r2SCAN meta-GGA gives an O atom (bonded to 3 In; 3.43 Å from the defect) at interstitial H (charge -1; as H on metal; nearest metals In at 1.8 Å, Ga at 3.0 Å, Ga at 3.0 Å, In at 3.0 Å and Zn at 3.1 Å) in underdense amorphous InGaZnO4 of density 4.75 g/cm³ (remark: such values missed their lab check; a learned potential made the glass; usually not the lowest form at this charge) a ¹⁷O C_Q of 5.01 MHz and an EFG asymmetry parameter η of 0.54.